Simulation summary

Formula & Case & Functional & Remark & d_Au-H [Å] & Shortest Au–Au bond [Å] & Longest Au–Au bond length [Å] \\
\hline
clean Au(111) surface & surface Au atom (bonded to H and 9 Au; 0.1 Å above the adsorbate-free surface's top heavy atom; one of 4 alike) beside the adsorbed product of the step H2 → H* + H* (H2 dissociates at a bond to H), adsorbed at an areal density of 0.86/nm² & r2SCAN+rVV10 & the real surface's full reconstruction is left out; the product may have lower forms & 1.89 & 2.84 & 3.06 \\